When a Zn atom (bonded to 4 O; 3.39 Å from the defect) at an O vacancy (charge 0; the missing O was bonded to 2 Ga and 1 Zn; nearest metals Ga at 1.5 Å, Ga at 1.5 Å, Zn at 2.1 Å, Zn at 3.0 Å and Zn at 3.4 Å) in amorphous Ga-Zn oxide (Ga:Zn = 1:5) is calculated with r2SCAN (remark: not checked against measurements; a learned potential made the glass; with the core hole its sign may differ), the initial-state Zn 1s binding-energy shift (relative to its element's mean in the defect-free film) is 0.07 eV and the initial-state Zn 1s binding-energy shift (relative to the same atom without the defect) is -0.06 eV. When CH3CH2I on the (0001) surface of ruthenium precovered with 9.8 CO species per nm² (supercell area of 1.02 nm²) is calculated with RPBE//rev-vdW-DF2 (remark: the same calculation in rev-vdW-DF2 missed its lab check on clean surfaces), the adsorption energy (negative if bound) is 0.28 eV and the change in adsorption energy from the clean surface (positive if weaker) is 0.72 eV. When an In atom (bonded to 5 O; 2.95 Å from the defect) at interstitial H (charge -1; as a hydroxyl; nearest metals Zn at 2.5 Å, In at 2.6 Å, In at 2.6 Å, Ga at 2.6 Å and In at 2.9 Å) in a-In–Ga–Zn–O with cation ratio In:Ga:Zn = 3:1:1 is calculated with r2SCAN (remark: not checked against measurements; a learned potential made the glass; metals trap two of the electrons, and in HSE06 such forms are almost never as stable as charge +1; includes a lasting rearrangement of the glass; without the cell's charged background, about 0.2 eV higher per unit of positive charge; with the core hole its sign may differ), the initial-state In 1s binding-energy shift (relative to its element's mean in the defect-free film) is 0.06 eV and the initial-state In 1s binding-energy shift (relative to the same atom without the defect) is 0.11 eV. When Pd on Mg's site in MgZnO2 (Pmc21) (an ordered alloy, with the pure elements as reservoirs) is calculated with r2SCAN with HSE06 band edges (remark: not checked against measurements), the formation energy with Fermi level in mid gap is 6.72 eV and the most stable charge with Fermi level in mid gap is 0.00 e. We ran ωB97M-V/SMD//B3LYP-D4 on oxidation of the Si-Si bond of cluster-model silicon, SiF3-SiF3, by the HO2⁻ ion in water (reactants plus 3 explicit H2O, etchant conc. 1 M, multistep oxidative route) (remark: this method missed its lab check; the change with temperature is unreliable) and found that its Gibbs energy barrier at 80 °C (largest rise from the reactants or any minimum reached first) is 33.5 kJ/mol and its log10 of the Eyring rate per bond in s⁻¹ (80 °C, 1 mol/L of etchant) is 7.9. We ran HSE06 on interstitial F in Al8SbAs7 (F-43m) (an ordered alloy) and found that its distance from the F atom to its nearest neighbour, Al (charge +1) is 1.74 Å and its distance from the F atom to its nearest neighbour, Al (charge 0) is 1.94 Å. We ran r2SCAN on O interstitial in 1:1:2 (In:Ga:Zn) amorphous In-Ga-Zn oxide (at a site where it rests at charge 0 as a peroxide ion, with O bonded to Zn at 1.97 Å, In at 2.17 Å, and O bonded to Zn at 2.06 Å, Zn at 2.06 Å, Zn at 2.41 Å, Fermi level at the conduction band minimum, against ½O2) (remark: a learned potential made the glass; not checked against measurements, and a related check on crystals missed; a single hole may be bound too weakly; one site in one model) and found that its formation energy (charge -1) is 0.28 eV. When migration of the Pt interstitial in wurtzite beryllia (path: the lowest for long-range travel within one plane, charge 0) is calculated with PBEsol (remark: not checked against measurements), the migration barrier is 1.07 eV. When the reaction Ir(acac)(CO)2(g) + 27/4 O2(g) → Ir(s) + 7 CO2(g) + 7/2 H2O(g) (acac: acetylacetonate) is calculated with optB88-vdW//rev-vdW-DF2 (remark: this method missed its lab check, putting depositions too far uphill), the electronic reaction energy is -28.41 eV, the reaction free energy with each gas at 1 bar (200 °C) is -29.81 eV, the reaction free energy with each gas at 1 bar (300 °C) is -30.12 eV and the reaction free energy with each gas at 1 bar (400 °C) is -30.44 eV. We ran HSE06 on C on Ge's site next to interstitial H in diamond-cubic Ge (Fd-3m) (at the measured lattice, charge 0, C3v symmetry, local vibrational mode: the highest of 4, mainly a stretch of C-H) and found that its harmonic wavenumber (64-site cell, one k-point) is 2790 cm-1. We ran r2SCAN+rVV10 on a C atom (in C6H18HfN3; bonded to 3 H and N; 2.0 Å above the adsorbate-free surface's top heavy atom; one of 5 alike) of the adsorbed product of the step Hf(NMe2)4 → Hf(NMe2)3* + NMe2* on clean (010) surface of β-Ga2O3 (areal coverage of 0.73 per square nanometer) (remark: the surface is metastable, as it has a lower form; the product may have lower forms) and found that its shortest bond length C-H is 1.09 Å, its longest bond length C-H is 1.10 Å and its bond length C-N is 1.48 Å. We ran harmonic transition-state theory on r2SCAN+rVV10//rev-vdW-DF2 on the reaction SiH3N(CH3)2* → N(CH3)2* + SiH3* on Si-terminated tetragonal MoSi2(112) precovered with 5.6 I per nm² (1.24 nm² cell) (remark: the same calculation in rev-vdW-DF2 missed its lab check on clean surfaces' barriers; the surface itself rearranges; the layer rearranges into a higher form than its reference, and a lower one may exist; the search may have missed a lower arrangement of the layer; may be too fast, as any rise to the separated fragments isn't counted) and found that its log10 of the forward rate constant in s⁻¹ (200 °C) is -1.4, its log10 of the forward rate constant in s⁻¹ (300 °C) is 1.1, its log10 of the forward rate constant in s⁻¹ (400 °C) is 2.9 and its log10 of the reaction probability per collision from the gas (300 °C, if the layer doesn't block it) is -13.6.